| formula | symmetry | system | functional | remark | result |
|---|---|---|---|---|---|
| Hf2 O8 Ti1 Zr1 | P4̄2m, #111 | - | DFT-PBE | - | V/N 11.0 Å^3/atom |
| niobium pentoxide (Nb₂O₅) | Pmmn, #59 | (010) surface plane, slab thickness = 12.9 Å | BLYP | doubtful: it includes the strain energy of another functional's geometry | surface formation energy 0.30 J m-2 |
| Mg2PBr | R3m | (11-20) surface, 16.9 Å film | DFT-PBE | - | surface formation energy 0.34 J m-2 |
| TaNb2N3 | P-6m2 | C substituting for N (next to 3 Nb and 3 Ta), 16.7% C | DFT (LDA) | - | electronic DOS in a window of about ±0.4 eV centered on the Fermi energy 0.262 states/eV per atom |
| Ni | Fm-3m | (001) surface, 8.8 Å film | DFT-PBE | - | avg. NN distance rNN 2.451 Å; vertical distance between the film's topmost and bottommost nuclei 6.936 Å; shortest interatomic contact 2.442 Å |
| Hf1 S5 Se1 Sn2 | P3m1, #156 | - | DFT-HSE06 | - | calculated maximum bandgap in the neighbourhood of the Fermi energy 1.360 eV; calculated E_LUMO − E_HOMO 1.360 eV |
| CdZnO2 | Pmc21 | (010) surface, 6.1 Å film | DFT-PBE | - | IP 5.84 eV |
| S1 Sb6 Se4 Te4 | Cm, #8 | ultrathin sheet, 1-layer slab | DFT (LDA) | doubtful: it includes the strain energy of another functional's geometry | enthalpy of formation -0.16 eV/atom |
| β-tellurium dioxide | - | ultrathin sheet, number of layers: 2 | PBE+D3(BJ) | - | IP 5.87 eV |
| In1 N2 Y1 | P4/mmm, #123 | - | DFT-r2SCAN | - | crystal density 6.979 g/cm3; avg. NN distance rNN 2.396 Å; mean interatomic distance between yttrium and its 6 nearest neighbouring atoms 2.398 Å; mean interatomic distance between indium and its 6 nearest neighbouring atoms 2.398 Å |
| Au1 Cu2 Ni1 | P2/m, #10 | - | DFT-PBE | - | electronic DOS in a window of about ±0.4 eV centered on the Fermi energy 0.600 states/eV per atom |
| Fe3 Sn1 | - | (0001) slab, thickness of about 8 Å, with substitution of the outermost Sn by Ge | DFT-PBEsol | - | electronic DOS in a window of about ±0.2 eV centered on the Fermi energy 0.766 states/eV per atom; spin polarization near the Fermi level -27.87 %; highest spin moment of any atom 2.445 μB |